Simulation summary

## Al<sub>2</sub>SiO<sub>5</sub> glass, reaction Si-O + H2O → Si-OH + H-O of one molecule with one Si-O bond, for one 1.57 Å Si–O bond chosen for a low-energy transition state, attacked Si bonded to 4 O, leaving O bonded to 1 Si and 1 Al with a bond angle of 147°
r2SCAN on r2SCAN+rVV10 geometries results
remark: the same calculation in r2SCAN+rVV10 missed its lab check on reaction energies; a learned potential made the glass; other bonds change too; the search is unsure in glasses with a metal; the attacked bond doesn't fully break
E(product) − E(empty glass) − E(free molecule): -0.31 eV

## wurtzite-type GaN with boron substituted on 8.33% of the cation sites, (0001) thin film under +1% biaxial strain, one quasirandom Ga<sub>44</sub>B<sub>4</sub>N<sub>48</sub> supercell
HSE06 on r2SCAN+rVV10 geometries results
remark: this method missed its lab check
calculated energy gap (counting any defect levels): 3.39 eV

## a free-standing (001) film of 6 cation layers cut from polar orthorhombic (Pca21) ZrO2, polar axis c, 1×2 cell, with 2 × (OH⁻ added on the positive face and H⁺ added on the negative face), doped with 1 Si for Zr per 53 Å² cell, dopants in the outermost cation layer at the polarization's negative face
r2SCAN on r2SCAN+rVV10 geometries results
remark: the same calculation in r2SCAN+rVV10 missed its lab check
ΔE<sub>seg</sub> of Si from the film centre (favourable if < 0): -1.840 eV per Si

## gaseous NiCl2, name: nickel dichloride
ωB97M-V without VV10//ωB97X-D3(BJ) results
remark: not checked against measurements
α<sub>iso</sub> (static, electronic): 8.27 Å^3

## solid Ag(C10H10F7O2)(PEt3) (C10H10F7O2 has SMILES CC(C)(C)C(=O)C=C([O-])C(F)(F)C(F)(F)C(F)(F)F), molecular crystal, space group Pbcn, 8 formula units per primitive cell
PBE0-D4//rev-vdW-DF2 results
remark: the same calculation in rev-vdW-DF2 missed its lab check on differences between like compounds; melting and decomposition are ignored; this method overstates metal-organics' vapor pressures, on average over tenfold; a very soft mode may overstate the entropy and pressure
log10 VP (Pa, 25 °C): -2.0
log10 VP (Pa, 100 °C): 2.3
log10 VP (Pa, 150 °C): 4.3
log10 VP (Pa, 200 °C): 5.8
T<sub>sub</sub> at a vapor pressure of 1 Torr: 370 K

## isolated neutral H–Cu diatomic system, lowest-energy state found, with respect to the isolated atoms
scalar-relativistic Hartree-Fock results
remark: not checked against measurements
interatomic potential energy U(r) at r = 1.2 Å: -0.205 eV

## a-InGaZnO<sub>4</sub> (cooling rate 3 K/ps), In atom (bonded to 5 O; 3.40 Å from the defect) at interstitial H (charge -1; as H on metal; nearest metals Zn at 1.6 Å, Ga at 2.0 Å, Zn at 2.2 Å, Zn at 2.8 Å and Ga at 2.9 Å)
HSE06 on r2SCAN geometries results
remark: such values missed their lab check, which had only other elements; a learned potential made the glass; usually not the lowest form at this charge
C_Q(¹¹⁵In): -285 MHz

## Os<sub>3</sub>Ca<sub>2</sub>B<sub>5</sub> (C2), crystal structure from r²SCAN, cell edges b, c, a in order of increasing length
HSE06 results
ρ·λ (constant-MFP model, with ρ taken as 3/Tr σ): 26.2 ×10⁻¹⁶ Ω m²

## wurtzite CoO(0001) with 5.7 bridging OH per nm² (a model of native cobalt oxide), reaction HfCl4 → HfCl3* + Cl* at a full inhibitor layer of aniline (bound by aniline + OH* → C6H6N* + H2O; 3.6 per nm²), in-plane cell area 1.40 nm², pressure of the gas 10 Pa
transition-state theory on rev-vdW-DF2//r2SCAN+rVV10 results
remark: not checked against measurements; from a constrained structure, not a true saddle; its electronic state is in doubt; the constraint may raise the top; this method nearly closes the oxide's gap; with estimated vibrations
Arrhenius activation energy of the reaction from the adsorbed state at 250 °C: 0.54 eV
log10 of the first-order rate constant for reaction of the adsorbed species, in s⁻¹, at 250 °C: 7.9
log10 of the reaction probability per surface collision at 250 °C: 0.0

## a-Si<sub>3</sub>N<sub>4</sub> with 4.3 NH<sub>2</sub>/nm² and 4.3 NH/nm², MoCl5 adsorbed on a full inhibitor layer of benzotriazole (bound by benzotriazole + NH2* → C6H4N3* + NH3; 3.4 per nm²), 1.16 nm² periodic slab model
rev-vdW-DF2//r2SCAN+rVV10 results
remark: not checked against measurements; one patch of a glass that a learned potential made; the slab has a lower form
E<sub>ads</sub> of the molecule (negative = bound): -0.65 eV

## In<sub>2</sub>O<sub>3</sub> in the amorphous phase, O atom (bonded to 4 In at 2.11 to 2.37 Å), undefected host, quenched structure no. 2
r2SCAN results
remark: such values missed their lab check; a learned potential made the glass
¹⁷O C_Q: 1.83 MHz
asymmetry η<sub>Q</sub> of the quadrupole coupling tensor: 0.84

## gaseous V(NH2)3, name: triamidovanadium
ωB97X-D3(BJ) results
zero-point energy E<sub>ZP</sub>: 2.030 eV

## H at an interstitial site in amorphous In-Zn oxide (In:Zn = 5:1 at. ratio), total charge -1, hydroxyl with metal–O distances 2.02 Å (Zn), 2.19 Å (In), 2.40 Å (Zn), H lying 1.84 Å from the nearest other O
r2SCAN results
remark: a learned potential made the glass; this method's wavenumbers just missed their lab check
O-H stretching mode frequency (harmonic): 3281 1/cm
d(O–H): 0.989 angstrom
Bader charge on H: 0.61 e

## the reaction SiHN(C(CH3)(NCH(CH3)2))(CH(CH3)2)* → SiN(C(CH3)(NCH(CH3)2))(CH(CH3)2)* + H* on Co/Si-terminated CoSi(100)
rev-vdW-DF2 results
remark: not checked against measurements
ΔE<sub>rxn</sub> (species adsorbed separately): 0.23 eV

## adsorbate-free Rh (111) facet, O atom (in C2CoNO3; bonded to N) of reacted Co(CO)3(NO) (split into C2CoNO3 (on Rh) and CO (on Rh)), adsorbed at a surface density of 1.01 × 10¹⁴ per cm²
r2SCAN ΔSCF on r2SCAN+rVV10 geometries results
remark: its lab check passed, but had no case like this; other products may be lower; a charge-transfer final state, so the main line may lie higher
binding energy E<sub>b</sub> of the oxygen 1s level with respect to the Fermi energy after calibration to one experimental line: 532.26 eV

## isolated neutral F–Ru diatomic system, energies in the center-of-mass system, classical scattering by the repulsive branch of the lowest state identified
scalar-relativistic CCSD(T) results
remark: not checked against measurements
diffusion cross-section Q⁽¹⁾ at E = 100 eV: 2.71 Å²
diffusion cross-section Q⁽¹⁾ at E = 300 eV: 1.64 Å²
diffusion cross-section Q⁽¹⁾ at E = 1000 eV: 0.860 Å²
diffusion cross-section Q⁽¹⁾ at E = 3000 eV: 0.399 Å²

## clean CoSi<sub>2</sub>(111) terminated by a Si-Co-Si trilayer, reaction MoO2Cl2 → MoOCl2* + O*, in-plane cell area 1.10 nm², pressure of the gas 10 Pa
transition-state theory on rev-vdW-DF2//r2SCAN+rVV10 results
remark: this method missed its lab check on sticking probabilities; a higher saddle may lie on the way; other bonds change too; the adsorbed molecule has a nearly broken bond; the product can fall back, so it assumes a further step that takes 1 s; with estimated vibrations
log10 of the site-normalised net rate (s⁻¹) at 150 °C, parallel reactions not considered: -6.6
log10 of the site-normalised net rate (s⁻¹) at 250 °C, parallel reactions not considered: -5.4
log10 of the site-normalised net rate (s⁻¹) at 350 °C, parallel reactions not considered: -4.6
log10 of the site-normalised net rate (s⁻¹) at 450 °C, parallel reactions not considered: -4.0

## a-SiO<sub>2</sub> with 4.1 OH/nm², etch step (*O)2SiF(OH) + HF(g) + HF(g) → (*O)SiF2(OH) + *OH + HF(g) (HF breaking the Si-O back bond, with a second HF as the proton's relay), initial bond lengths at one Si site: Si–F 1.59 Å, Si–O 1.59, 1.61, 1.63 Å, cell area 1.45 nm²
transition-state theory on ωB97M-V//r2SCAN+rVV10 with a CCSD(T) cluster correction results
remark: r2SCAN+rVV10 missed its lab check on barriers; one patch of a glass that a learned potential made; one site of one small amorphous model; the reference surface relaxed to a lower form; the surface is metastable, as it has a lower form
log10 of the rate constant (s⁻¹) from the adsorbed state at 25 °C: -5.3
log10 of the rate constant (s⁻¹) from the adsorbed state at 250 °C: 1.8
log10 of the rate constant (s⁻¹) from the adsorbed state at 600 °C: 5.5

## gas-phase reaction [LaH3]2 → 2 LaH3
r2SCAN-D4//PBE0-D3(BJ) results
remark: not checked against measurements
enthalpy change of dissociation at 298 K: 310.2 kJ mol⁻¹

## gas-phase dissociative ionization e⁻ + SnCl3(OEt) → SnCl3 + OEt⁺ (rearranged) + 2 e⁻
ωB97M-V//ωB97X-D3(BJ) results
remark: not checked against measurements
0 K thermochemical threshold energy: 9.31 eV

## reaction Ta(N(CH3)2)2* → Ta(CH3NCH2)(N(CH3)2)* + H* on Al-terminated Al3Ta(110)
harmonic transition-state theory on rev-vdW-DF2 results
remark: this method missed its lab check on barriers; the barrier may be too low, as DFT didn't follow the whole path
base-10 logarithm of the forward reaction rate constant in s⁻¹ at 200 °C: 10.6
base-10 logarithm of the forward reaction rate constant in s⁻¹ at 300 °C: 10.9
base-10 logarithm of the forward reaction rate constant in s⁻¹ at 400 °C: 11.1
log10(k<sub>rev</sub>/s⁻¹) at 300 °C, per site at unit coverages: 10.0

## polar orthorhombic (Pca21) Hf0.5Zr0.5O2 with Ti on 6.25% of the cation sites, (001) film at 0% biaxial strain, one quasi-random Hf15Zr15Ti2O64 cell, uniform polarization reversal with the polar and spacer layers swapping roles
r2SCAN+rVV10 results
remark: this method missed its lab check; real films switch at far lower fields
E<sub>c</sub>,int from the path's maximum slope, forward direction: 13.5 MV/cm
theoretical intrinsic coercivity from the steepest slope of the polarization-reversal path, backward: 13.1 MV/cm

## gaseous Te(OH)2, name: dihydroxotellurium
ωB97M-V//ωB97X-D3(BJ) results
Te 5p component of the MO emptied upon vertical ionization: 89 %
O 2p component of the MO emptied upon vertical ionization: 8 %
√⟨r²⟩ of the orbital emptied upon vertical ionization: 1.6 angstrom

## reaction SiO* → O* + Si* on Ru/Si-terminated CsCl-type RuSi(110)
RPBE//rev-vdW-DF2 results
E<sub>TS</sub> relative to the gas-phase reactant: -0.41 eV